DFT results

1. PtNiAl3 in P3m1, #156, (11-20) surface, t_film = 6.2 Å: r2SCAN work function Φ 4.77 eV
2. CaZnGe in P-62m, #189, (10-10) surface, t_film = 17.9 Å: r2SCAN+SOC work function Φ 2.77 eV
3. CoNi2, film with its surfaces parallel to the (001) planes, thickness ~10 Å, Si replacing the outermost Ni atoms: r2SCAN (remark: doubtful) work function Φ 4.64 eV
4. LaIn, film with its surfaces parallel to the (110) planes, thickness ~14 Å, Ga replacing the outermost In atoms: r2SCAN work function Φ 2.99 eV
5. HfNbCS in P-6m2, (11-20) surface, 8.3 Å film: HSE06 work function Φ 3.62 eV
6. V3CrMn in Cmcm, #63, (001) surface, t_film = 4.0 Å: HSE06 work function Φ 4.75 eV
7. MgScZr2, film with its surfaces parallel to the (110) planes, thickness ~9 Å, Cd replacing the outermost Mg atoms: r2SCAN work function Φ 3.50 eV
8. ScPdCu in Cmcm, #63, (100) surface, t_film = 8.5 Å: PBEsol work function Φ 4.22 eV
9. TiTaAl in P63/mmc, #194, (10-10) surface, t_film = 7.9 Å: PBEsol work function Φ 3.97 eV
10. BaPdZn2 in R3m, (11-20) surface, 8.8 Å film: HSE12s work function Φ 2.87 eV
11. LaNiGe in P4/nmm, #129, (100) surface, t_film = 6.3 Å: mBEEF work function Φ 2.77 eV
12. SrMgPdSi2 in I-4m2, #119, (100) surface, t_film = 8.5 Å: LDA work function Φ 3.20 eV
13. NbVSi in Pnma, #62, (001) surface, t_film = 15.7 Å: PBEsol work function Φ 4.30 eV
14. MgMnP in P4/nmm, #129, (100) surface, t_film = 3.7 Å: LDA work function Φ 4.22 eV
15. In2Te, (110) film, about 12 Å thick: HSE06 (remark: doubtful: this k-mesh is coarse for a metal) work function Φ 4.45 eV
16. ScOI, F_O defect (site 2 of 2) in a sheet, substituted fraction x = 1/8: SCAN+rVV10 work function Φ 3.56 eV
17. Pt5Pd4 in Immm, (010) surface, 4.1 Å film: PBEsol work function Φ 5.21 eV
18. SrPdAuSi2 in I-4m2, #119, (100) surface, t_film = 6.5 Å: HISS work function Φ 3.92 eV
19. Sc4Ga2O, film with its surfaces parallel to the (100) planes, ca. 8 Å thick, in the ordered crystal's own setting: HSE06 work function Φ 3.03 eV
20. Nb2W2Mo in Fmm2, (010) surface, 4.5 Å film: LDA work function Φ 4.37 eV
21. TiTaNi2Si2 in Amm2, #38, (010) surface, t_film = 7.9 Å: HSE06 work function Φ 4.38 eV
22. Sr2PdAg in P4/mmm, (110) surface, 7.9 Å film: HISS work function Φ 2.70 eV
23. YNi2In in R-3m, #166, (11-20) surface, t_film = 8.8 Å: PBEsol work function Φ 3.99 eV
24. MnCoPtGa, film with its surfaces parallel to the (110) planes, thickness ~8 Å, Fe replacing the outermost Co atoms: HSE06 work function Φ 4.54 eV